| compound | space group | case | theory | result |
|---|---|---|---|---|
| ordered Hf₀.₇₅Ti₀.₂₅N | Pm-3m | -1.2% uniaxial strain along [111] | CHGNet 0.3.0 (machine-learned potential) | elastic strain energy 0.592 meV atom⁻¹; stress along the uniaxial loading direction (positive for tension) -1.406 GPa |
| gallium aluminum oxide (GaAlO₃) | Cm | +1% biaxial strain in the (100) plane | PET-OMat-S (machine-learned potential) | elastic strain energy 1.652 meV atom⁻¹; half-trace of the in-plane stress tensor (compression negative) 2.550 GPa |
| indium gallium aluminum arsenide (In₂GaAlAs₄) | R3m | -1.5% uniaxial strain along [0001] | DFT-LDA | elastic strain energy 1.981 meV atom⁻¹; stress along the uniaxial loading direction (positive for tension) -1.663 GPa |
| L10 TiGa | - | +2.4% biaxial strain in the (001) plane | PET-MAD-S 1.6 (machine-learned potential) | elastic strain energy 10.01 meV atom⁻¹; half-trace of the in-plane stress tensor (compression negative) 4.189 GPa |